formula & system & functional & remark & result \\
\hline
amorphous In-Ga-Zn-O (In:Ga:Zn = 1:2:1) & O atom (bonded to 1 In, 1 Ga and 1 Zn at 1.90 to 2.10 Å), defect-free, quenched sample 5 & r²SCAN & such values missed their lab check; a learned potential made the glass & ¹⁷O NMR quadrupolar coupling parameter C_Q 4.62 MHz; electric field gradient asymmetry parameter 0.55 \\
a-InGaO (In:Ga = 3:1) & O atom (bonded to 3 In; 3.73 Å from the defect) at an O vacancy (charge +2; the missing O was bonded to 3 In and 1 Ga; nearest metals In at 2.2 Å, Ga at 2.2 Å, In at 2.3 Å, In at 2.5 Å and In at 3.3 Å) & HSE06 on r2SCAN geometries & such values missed their lab check; a learned potential made the glass; the structure isn't a minimum in HSE06 & ¹⁷O NMR quadrupolar coupling parameter C_Q 4.18 MHz \\
amorphous In-Ga-Zn-O (In:Ga:Zn = 1:4:1) & O atom (bonded to 2 In and 2 Ga; 3.65 Å from the defect) at interstitial H (charge +1; as a hydroxyl; nearest metals Ga at 2.4 Å, Ga at 2.4 Å, Ga at 2.7 Å, In at 3.1 Å and Ga at 3.1 Å) & r²SCAN & such values missed their lab check; a learned potential made the glass & ¹⁷O NMR quadrupolar coupling parameter C_Q -2.65 MHz; electric field gradient asymmetry parameter 0.89 \\
amorphous Ga-Zn oxide (Ga:Zn = 2:1) & O atom (bonded to 3 Ga; 2.83 Å from the defect) at an O vacancy with one H 2.3 Å away (charge -1; as H on metal; the missing O was bonded to 2 Ga and 1 Zn; the metals nearest to the vacant site are Zn at 1.2 Å, Ga at 1.7 Å, Ga at 2.5 Å, Ga at 3.0 Å and Ga at 3.1 Å) & LAK on r2SCAN geometries & such values missed their lab check; a learned potential made the glass; metals trap two of the electrons & ¹⁷O NMR quadrupolar coupling parameter C_Q 6.14 MHz \\
amorphous In-Ga-Zn-O (In:Ga:Zn = 2:1:3) & O atom (bonded to 1 In, 1 Ga and 1 Zn; to 1 In, 1 Ga and 2 Zn without the defect; 3.71 Å from the defect) at an O vacancy (charge 0; the missing O was bonded to 1 In, 1 Ga and 2 Zn; nearest metals Zn at 1.6 Å, Zn at 1.6 Å, In at 2.0 Å, Ga at 2.3 Å and Zn at 3.3 Å) & LAK on r2SCAN geometries & such values missed their lab check; a learned potential made the glass & ¹⁷O NMR quadrupolar coupling parameter C_Q 2.56 MHz \\
a-InGaO (In:Ga = 1:2) & O atom (bonded to 2 In and 1 Ga; 2.65 Å from the defect) at interstitial H (charge +1; as a hydroxyl; nearest metals Ga at 2.3 Å, Ga at 2.4 Å, In at 2.8 Å, Ga at 3.0 Å and Ga at 3.0 Å) & HSE06 on r2SCAN geometries & such values missed their lab check; a learned potential made the glass; the sign means little, as η is near 1 & ¹⁷O NMR quadrupolar coupling parameter C_Q 5.15 MHz \\
a-GaZnO (Ga:Zn = 1:2) & O atom (bonded to 2 Ga and 1 Zn; 3.38 Å from the defect) at an O vacancy (charge +2; the missing O was bonded to 1 Ga and 3 Zn; nearest metals Zn at 2.3 Å, Zn at 2.8 Å, Zn at 3.3 Å, Zn at 3.3 Å and Zn at 3.6 Å) & LAK on r2SCAN geometries & such values missed their lab check; a learned potential made the glass; includes a lasting rearrangement of the glass & ¹⁷O NMR quadrupolar coupling parameter C_Q 4.54 MHz \\
amorphous In-Ga-Zn-O (In:Ga:Zn = 2:3:1) & O atom (bonded to 1 In and 2 Ga; 3.73 Å from the defect) at an O vacancy (charge 0; the missing O was bonded to 1 In, 1 Ga and 1 Zn; nearest metals In at 1.8 Å, Ga at 2.0 Å, Zn at 2.2 Å, In at 3.3 Å and In at 3.5 Å) & LAK on r2SCAN geometries & such values missed their lab check; a learned potential made the glass; includes a lasting rearrangement of the glass & ¹⁷O NMR quadrupolar coupling parameter C_Q 4.30 MHz \\
amorphous Ga-Zn oxide (Ga:Zn = 1:1) & O atom (bonded to 4 Zn at 1.94 to 2.06 Å), defect-free, quenched sample 8 & HSE06 on r2SCAN geometries & such values missed their lab check; a learned potential made the glass & ¹⁷O NMR quadrupolar coupling parameter C_Q 2.20 MHz \\
a-InZnO (In:Zn = 1:5) & O atom (bonded to 4 Zn; 3.02 Å from the defect) at an O vacancy holding one H (charge -1; as H on metal; the missing O was bonded to 4 Zn; nearest metals Zn at 1.9 Å, Zn at 1.9 Å, Zn at 2.0 Å, Zn at 2.5 Å and In at 3.0 Å) & HSE06 on r2SCAN geometries & such values missed their lab check; a learned potential made the glass; it may ionize in a larger cell; metals trap two of the electrons, and in HSE06 such forms are almost never as stable as charge +1 & ¹⁷O NMR quadrupolar coupling parameter C_Q -1.20 MHz \\
amorphous In-Ga-Zn-O (In:Ga:Zn = 5:1:6) & O atom (bonded to 1 In, 1 Ga and 1 Zn; 3.94 Å from the defect) at an O vacancy holding one H (charge +1; as H on metal; the missing O was bonded to 3 In; nearest metals In at 2.1 Å, In at 2.3 Å, In at 2.5 Å, Zn at 3.4 Å and In at 3.5 Å) & HSE06 on r2SCAN geometries & such values missed their lab check; a learned potential made the glass & ¹⁷O NMR quadrupolar coupling parameter C_Q 2.78 MHz \\
amorphous In$_{2}$O$_{3}$ (a-In$_{2}$O$_{3}$) & O atom (bonded to 3 In; 3.21 Å from the defect) at an O vacancy holding one H (charge +1; as H on metal; the missing O was bonded to 4 In; nearest metals In at 2.1 Å, In at 2.1 Å, In at 2.4 Å, In at 2.5 Å and In at 3.5 Å) & LAK on r2SCAN geometries & such values missed their lab check; a learned potential made the glass & ¹⁷O NMR quadrupolar coupling parameter C_Q 5.35 MHz \\